{"formula": "interstitially incorporated Pd in amorphous W36Si14N50", "case": "largest-void insertion with ionic relaxation, mean of the per-site values", "xc": "r2SCAN meta-GGA", "remark": "not checked against measurements; a learned potential made the glass; an estimate, as the glass settled further at some sites", "E_sol (ref. bulk Pd) [eV]": 0.51}
{"formula": "IrSi", "sg": "Pnma", "case": "Ti_{Ir} center", "xc": "optB86b-vdW on r2SCAN geometries", "remark": "not checked against measurements", "Ti impurity formation energy, referenced to bulk Ti and bulk Ir [eV]": -0.14}
{"formula": "V2AlC", "sg": "P63/mmc", "case": "Ni_{i} center", "xc": "optB86b-vdW on r2SCAN geometries", "remark": "not checked against measurements", "dissolution energy of Ni, referenced to bulk Ni [eV]": 1.34}
{"formula": "VN", "sg": "P-6m2", "case": "Ta_{V} center, element-rich limits at μ_i = μ_i(pure element) or where a vacancy formation energy reaches zero, other compounds neglected", "xc": "optB86b-vdW on r2SCAN geometries", "remark": "not checked against measurements", "solution energy of Ta under V-rich conditions, relative to bulk Ta [eV]": 0.51, "solution energy of Ta under N-rich conditions, relative to bulk Ta [eV]": -2.22}
{"formula": "Pd2Si", "sg": "P-62m", "case": "W_{Pd} center, lowest of the nonequivalent sites, elemental-reference or zero-vacancy-energy bounds for the rich limits, equilibrium with other compounds disregarded", "xc": "RPBE on r2SCAN geometries", "remark": "not checked against measurements", "solution energy of W under Pd-rich conditions, relative to bulk W [eV]": 2.29, "solution energy of W under Si-rich conditions, relative to bulk W [eV]": 1.30}
{"formula": "NbSi2", "sg": "P6222", "case": "Sb on Nb's site", "xc": "RPBE on r2SCAN geometries", "remark": "not checked against measurements", "Sb impurity formation energy, referenced to bulk Sb and bulk Nb [eV]": 5.59}
{"formula": "non-crystalline SiO2 of normal mass density from a bond-switching simulation", "case": "one Xe atom, lowest-energy site in one cell, centered 3.22 Å from the nearest atom of the pristine glass, shortest contact Xe–O 3.28 Å", "xc": "PBE0-D3(BJ) on r2SCAN+rVV10 geometries", "remark": "not checked against measurements; the glass is a bond-switching model", "dissolution energy (referenced to the free gas, negative if favorable) [eV]": -0.38}
{"formula": "Ta4N3", "sg": "I4/mmm", "case": "Nb_{i} center, rock-salt (B1) derivative with ordered vacancies", "xc": "r2SCAN meta-GGA", "remark": "not checked against measurements; the ideal crystal is unstable in this method", "dissolution energy of Nb, referenced to bulk Nb [eV]": 8.93}
{"formula": "Ni2Si", "sg": "Pnma", "case": "Rh on Si's site, rich limits set by the pure elements or spontaneous vacancies, ignoring other compounds", "xc": "PBEsol on r2SCAN geometries", "remark": "not checked against measurements", "solution energy of Rh under Ni-rich conditions, relative to bulk Rh [eV]": 0.62, "solution energy of Rh under Si-rich conditions, relative to bulk Rh [eV]": 2.50}
{"formula": "Ti3SiC2", "sg": "P63/mmc", "case": "Ta on Si's site", "xc": "PBEsol on r2SCAN geometries", "remark": "not checked against measurements", "Ta impurity formation energy, referenced to bulk Ta and bulk Si [eV]": 2.10}
{"formula": "RhAl", "sg": "Pm-3m", "case": "Pt_{Rh} center", "xc": "RPBE on r2SCAN geometries", "remark": "not checked against measurements", "Pt impurity formation energy, referenced to bulk Pt and bulk Rh [eV]": 0.50}
{"formula": "interstitial Pd in a-SiN:H with 20 at.% H", "case": "q = -1, midgap Fermi level, mean over the most stable site in each supercell", "xc": "HSE06 on r2SCAN geometries", "remark": "not checked against measurements; the glass is a bond-switching model; the guest binds to a flaw of the glass in some cells", "solution energy relative to an isolated Pd atom [eV]": -1.05}
{"formula": "Nb4N3", "sg": "I4/mmm", "case": "Y_{Nb} center, lowest of the nonequivalent sites, elemental-reference or zero-vacancy-energy bounds for the rich limits, equilibrium with other compounds disregarded", "xc": "optB86b-vdW on r2SCAN geometries", "remark": "not checked against measurements", "solution energy of Y under Nb-rich conditions, relative to bulk Y [eV]": -0.48, "solution energy of Y under N-rich conditions, relative to bulk Y [eV]": -2.49}
{"formula": "HfC", "sg": "Fm-3m", "case": "Pd_{Hf} center", "xc": "r2SCAN meta-GGA", "remark": "not checked against measurements", "Pd impurity formation energy, referenced to bulk Pd and bulk Hf [eV]": 5.63}
{"formula": "Ni3Al", "sg": "Pm-3m", "case": "S trapped at a vacancy of Al, S next to 12 Ni, including the vacancy's formation, S taken from H2S with release of H2, removed Al referred to the pure element", "xc": "r2SCAN meta-GGA", "remark": "not checked against measurements; run without spin, though r2SCAN would give the crystal moments", "E_sol (no ZPE) [eV]": 2.34, "solution energy E_sol including zero-point energy [eV]": 2.24}
{"formula": "W2C", "sg": "P-31m", "case": "Be on C's site, the lowest of the inequivalent sites, rich limits set by the pure elements or spontaneous vacancies, ignoring other compounds", "xc": "PBEsol on r2SCAN geometries", "remark": "not checked against measurements", "solution energy of Be under W-rich conditions, relative to bulk Be [eV]": 1.54, "solution energy of Be under C-rich conditions, relative to bulk Be [eV]": 1.75}